Simulation summary

At the TASK level, V_O + H near the interface of a-SiO₂ on a-InGaZnO₄ (model 2) (depth in a-InGaZnO₄ = 6.6 Å, relative to interface 1) (remark: one site in one model; the glass itself may hold the carrier; the passivant doesn't stay bonded at the defect; includes a wider rearrangement of the stack; its depth differs with its charge; the same calculation in HSE06 missed its lab check) shows a trap energy ET − EV for the +3/+1 transition, with respect to the a-InGaZnO₄ valence band of 2.25 eV.
According to TASK, V_O + N near the interface of a-Al₂O₃ on a-InGaZnO₄ (depth in a-Al₂O₃ = 5.1 Å, relative to interface 2) (remark: one site in one model; a metastable level in HSE06; includes a wider rearrangement of the stack; an unsure charge correction; the same calculation in HSE06 missed its lab check) has a trap energy ET − EV for the +4/+3 transition, with respect to the a-InGaZnO₄ valence band of 1.22 eV.